When LiBaB8 (space group P4mm, no. 99) (start: r²SCAN) is calculated with G0W0 from r²SCAN, the G0W0 quasiparticle weight at the Fermi level (r2SCAN starting point) is 0.69, the reduction in band dispersion at E_F by G₀W₀ corrections to r²SCAN is -5 % and the G0W0 occupied bandwidth (r2SCAN starting point) is 11.15 eV.
When zinc-blende InBi (start: r²SCAN) is calculated with G0W0 from r²SCAN, the G0W0 quasiparticle weight at the Fermi level (r2SCAN starting point) is 0.76, the reduction in band dispersion at E_F by G₀W₀ corrections to r²SCAN is -10 % and the G0W0 occupied bandwidth (r2SCAN starting point) is 6.03 eV.